DFT results

Crystal, Symmetry, Case, Functional, Remark, Energy of formation [eV]
Ge2Bi3SbTe8, P1, "neutral Ge-on-Te antisite (site 8 of 8), 28-atom cell, from the pure elements", vdW-DF-cx, doubtful: it includes the strain energy of another functional's geometry, 1.9
La2Cu3MnGe4, P-4m2, "neutral La vacancy, 30-atom cell, from the pure elements", BEEF-vdW, doubtful: it includes the strain energy of another functional's geometry, 4.1
In2Ga3Al3N8, "Cm, no. 8", "neutral point defect V_N (site 1 of 8), 32 atoms per supercell, pure elements as reference", PET-OMat-S (machine-learned potential), -, 3.1
Mg2LaZn4, I4/mmm, "neutral La vacancy, 28-atom cell, from the pure elements", rMS-RPBEl, doubtful: it includes the strain energy of another functional's geometry, 2.0
SnSi2As4, "P-42m, no. 111", "neutral point defect Si_i, 28 atoms per supercell, pure elements as reference", SevenNet-l3i5 (machine-learned potential), doubtful, 1.2
TiAl2Cl8, C2/c, "neutral Al-on-Ti antisite, 44-atom cell, from the pure elements", r²SCAN+D3(BJ), -, 2.4
CsMg4As3, "P4/mmm, no. 123", "neutral point defect Cs_i, 32 atoms per supercell, pure elements as reference", vdW-DF-cx, -, 2.3
ordered Ta1.6Nb0.4C, "P-1, no. 2", "neutral point defect Ta_Nb, 30 atoms per supercell, pure elements as reference", HSE06, doubtful: it includes the strain energy of another functional's geometry, -0.2
FeRh4CuGa2, "P4/mmm, no. 123", "neutral point defect V_Fe, 32 atoms per supercell, pure elements as reference", r2SCAN, -, 2.1
HfTiCu2Ge4, "P4mm, no. 99", "neutral point defect V_Ti, 32 atoms per supercell, pure elements as reference", r²SCAN+SOC, doubtful: it includes the strain energy of another functional's geometry, 3.2
V2Ru, I4/mmm, "neutral B interstitial, 27-atom cell, Ru-rich", LDA, doubtful: it includes the strain energy of another functional's geometry, 1.2
ZrCo4P2, "P4_2/mnm, no. 136", "neutral point defect V_P, 28 atoms per supercell, pure elements as reference", SevenNet-l3i5 (machine-learned potential), -, 3.4
MgZn6O7, "Imm2, no. 44", "neutral point defect V_O (site 3 of 4), 28 atoms per supercell, pure elements as reference", SevenNet-0 (machine-learned potential), -, 4.6
Cs2NaAsBr6, Fm-3m, "neutral H interstitial, 30-atom cell, from the pure elements", PBEsol, -, 1.7
Mg4As3, "I-43d, no. 220", "neutral point defect V_Mg, 56-atom simulation cell, Mg-rich chemical potentials", MS0, doubtful: it includes the strain energy of another functional's geometry, 2.1
Mg2ScGe, "P4/mmm, no. 123", "neutral point defect Mg_Ge, 32 atoms per supercell, pure elements as reference", PET-OMAD-S (machine-learned potential), -, 1.6